DFT results

DFT (LDA) predicts that CoNiGe2 [Pmc21, no. 26] (uniaxial [010] strain of -0.5%) has a density of states within about 0.2 eV of the Fermi level of 0.336 states/eV per atom, an energy relative to the unstrained cell of 0.128 meV/atom and a uniaxial stress, positive in tension of -0.761 GPa. DFT-PBEsol predicts that LiMg [P-6m2, no. 187] has a density of states within about 0.2 eV of the Fermi level of 0.477 states/eV per atom and a mean Fermi velocity of 8.410 10⁵ m/s. DFT-PBEsol predicts that Al4PBi2Sb [P3m1, no. 156] has a density of states within about 0.2 eV of the Fermi level of 0.052 states/eV per atom. BLYP gives NbOsO4 [Cmmm, no. 65] (uniaxial [100] strain of +1%) a density of states within about 0.2 eV of the Fermi level of 0.511 states/eV per atom. DFT-PBEsol gives HfWS4 [P-4m2, no. 115] a density of states within about 0.2 eV of the Fermi level of 0.696 states/eV per atom. vdW-DF-cx predicts that TiSSe [P63mc, no. 186] (remark: doubtful) has a density of states within about 0.2 eV of the Fermi level of 0.239 states/eV per atom. DFT-r2SCAN predicts that BaFeO3 [P63/mmc, no. 194] has a density of states within about 0.2 eV of the Fermi level of 0.292 states/eV per atom, a spin polarisation near the Fermi level of -100 % and a largest spin moment on one atom of 1.732 μB. DFT-r2SCAN predicts that Ti4CoNiCu2 [P4mm, no. 99] (+1.2% biaxial strain parallel to (110)) has a density of states within about 0.2 eV of the Fermi level of 0.739 states/eV per atom, a spin polarisation near the Fermi level of -14.46 % and a largest spin moment on one atom of 1.536 μB. SCAN gives gray antimony (Sb) (+2% biaxial (0001) strain at constant perpendicular cell length) (remark: doubtful) a density of states within about 0.2 eV of the Fermi level of 0.092 states/eV per atom. PBE+D3(BJ) predicts that GaBSb2 [R3m] has a density of states within about 0.2 eV of the Fermi level of 0.053 states/eV per atom. DFT-r2SCAN predicts that VTaSe4 [P-6m2] (+1.6% biaxial strain in the (0001) plane, other dimensions held) has a density of states within about 0.2 eV of the Fermi level of 0.497 states/eV per atom, a spin polarisation near the Fermi level of 19.42 % and a largest spin moment on one atom of 1.198 μB. vdW-DF-cx gives BiI [F-43m, no. 216] a density of states within about 0.2 eV of the Fermi level of 1.206 states/eV per atom and a mean Fermi velocity of 3.606 10⁵ m/s. DFT-PBE gives LaCuAl3 [I4mm] a density of states within about 0.2 eV of the Fermi level of 0.288 states/eV per atom. DFT-PBE predicts that Pd4GeSi3 [Pm, no. 6] (+3.6% biaxial strain parallel to (001)) has a density of states within about 0.2 eV of the Fermi level of 0.237 states/eV per atom, an energy relative to the unstrained cell of 22.40 meV/atom and a mean in-plane stress, positive in tension of 6.130 GPa. DFT-PBEsol predicts that FeB2 [P6/mmm, no. 191] has a density of states within about 0.2 eV of the Fermi level of 0.649 states/eV per atom, a mean Fermi velocity of 3.367 10⁵ m/s, a spin polarisation near the Fermi level of -47.07 % and a largest spin moment on one atom of 0.604 μB. DFT (LDA) predicts that ScBN2 [P-6m2] (on the lattice of AlBN2) (remark: doubtful: it relaxed to a cell whose proportions differ from the given one's by over 8%) has a density of states within about 0.2 eV of the Fermi level of 0.060 states/eV per atom. DFT-PBEsol predicts that α-WB [I41/amd, no. 141] (-2% biaxial strain parallel to (001)) has a density of states within about 0.2 eV of the Fermi level of 0.289 states/eV per atom. DFT-PBE predicts that AuInSeTe [R3m] (+1.6% uniaxial strain along [0001]) has a density of states within about 0.2 eV of the Fermi level of 0.221 states/eV per atom and a mean Fermi velocity of 4.262 10⁵ m/s. DFT-PBEsol gives Ta3Co2NiSi3 [P3m1, no. 156] a density of states within about 0.2 eV of the Fermi level of 0.410 states/eV per atom. DFT-PBE predicts that an isolated sheet of Ti2S3Se (remark: doubtful) has a density of states within about 0.2 eV of the Fermi level of 0.155 states/eV per atom. DFT-PBE gives PdNi3 [Cmmm, no. 65] (uniaxial [001] strain of -1%) a density of states within about 0.2 eV of the Fermi level of 1.672 states/eV per atom, a spin polarisation near the Fermi level of -79.97 %, a largest spin moment on one atom of 0.748 μB, an energy relative to the unstrained cell of 0.874 meV/atom and a uniaxial stress, positive in tension of -2.194 GPa. DFT-r2SCAN gives an isolated sheet of NbO2 (uniaxial Δa/a0 = -1.6%, with a the shortest lattice vector) (remark: doubtful: the cells may differ in a second way, such as a distortion that only some of them made, so their differences needn't come from the stated change) a density of states within about 0.2 eV of the Fermi level of 0.461 states/eV per atom, an energy relative to the unstrained cell of -5.947 meV/atom and a uniaxial stress, positive in tension of -1.220 N/m. DFT-PBEsol predicts that Co2Ni5 [Immm, no. 71] has a density of states within about 0.2 eV of the Fermi level of 1.272 states/eV per atom, a spin polarisation near the Fermi level of -74.74 % and a largest spin moment on one atom of 1.648 μB. DFT-PBE predicts that rock-salt TiN [Fm-3m] has a density of states within about 0.2 eV of the Fermi level of 0.409 states/eV per atom, a mean Fermi velocity of 7.222 10⁵ m/s, a shear modulus (Hill average) of 186.3 GPa, a Young's modulus (Hill average) of 456.2 GPa, an elastic constant C11 of 573.6 GPa and an elastic constant C12 of 127.3 GPa. In experiments on it, the shear modulus is 173 GPa (Brillouin scattering), the Young's modulus is 450 GPa (298 K), the C11 is 625 GPa (cubic) and the C12 is 165 GPa (cubic).